First-principles data

We ran HSE06+BSE on Sc3GaAl2N6 in P-3m1 and found that its n at 589 nm including e–h interaction is 2.837. We ran HSE06+BSE on Mg3Zn2O5 in Immm (at 2 GPa) and found that its n at 589 nm including e–h interaction is 1.953.